DFT results

With DD-PBE0 on HSE06 geometries, we obtain for the Ga–vacancy complex (Ga_{Zr}–v_{O}) in monoclinic zirconia (charge +2, spin 1/2, on the O site with 3 Zr at a mean 2.09 Å, about C1 symmetry, nucleus: Zr with 7 O at 2.04 to 2.28 Å, 4.7 Å from the atom with the most spin) (remark: the isotropic part is numerically unsure by about 3 MHz; the isotropic part lacks core polarization) a ⁹¹Zr Fermi contact term A_iso of -3.10 MHz.